We ran r2SCAN+rVV10 on V3PdSb3 (P3_112, no. 151) and found that its total magnetic moment per atom is 0.01 μ_B/atom. When LaYIrO5 (P2/m, no. 10) is calculated with r2SCAN, the highest magnetic moment on any atom is 0.78 Bohr magnetons, the saturation magnetisation μ_0M_s is 0.00 T, the abs((N_↑ − N_↓)/(N_↑ + N_↓)) at EF is 0.00 % and the energetic preference for ferromagnetism over the lowest-lying alternative ordering is -24 meV per magnetic atom. When Bi3TaO8(-111) surface (P-1, no. 2) is calculated with r2SCAN, the γ_surf is 0.61 J m⁻². When La2ZnNiS6 (P2_1/c, no. 14) is calculated with r2SCAN+rVV10, the highest magnetic moment on any atom is 0.76 Bohr magnetons, the saturation magnetisation μ_0M_s is 0.00 T and the energetic preference for ferromagnetism over the lowest-lying alternative ordering is -17 meV per magnetic atom. When ordered Mg0.6Zn0.4O (I4/mmm, no. 139) is calculated with r2SCAN, the total magnetic moment per atom is 0.00 μ_B/atom. When TiW4Si3 (I4/mcm, no. 140) is calculated with r2SCAN, the formation energy from the elements is -0.32 eV per atom. We ran r2SCAN on La2YTi2N6 (I4/mmm, no. 139) and found that its mean atomic volume is 13.9 Å³ per atom. When Ta2MnNi6Ga3 (I4/mmm) is calculated with r2SCAN (remark: the magnetic order is undecided), the highest magnetic moment on any atom is 3.84 Bohr magnetons, the saturation magnetisation μ_0M_s is 0.35 T, the abs((N_↑ − N_↓)/(N_↑ + N_↓)) at EF is 25 % and the energetic preference for ferromagnetism over the lowest-lying alternative ordering is 3.8 meV per magnetic atom.